PbSnZnCdAs4 [I-4, no. 82] by mBJ → calculated bandgap 0.00 eV
ordered GeSe0.5Te0.5 [Pmc21, no. 26], 2D sheet, 2L by HSE12 (remark: doubtful: the cells may differ in a second way, such as a distortion that only some of them made, so their differences needn't come from the stated change) → calculated bandgap 1.03 eV